Computed values

According to DFT (r2SCAN), Tl_Al at the (0001) I1 stacking fault in AlN (aluminium nitride) in P6_3mc (charge 0) (remark: not checked against measurements) has an E_seg at the site nearest the fault plane, negative for binding of -0.129 eV, a minimum segregation energy among sites near the fault, negative if attractive of -0.202 eV and a change in fault energy per 1% of sites, estimated for a dilute random solid solution of -3.4 mJ/m².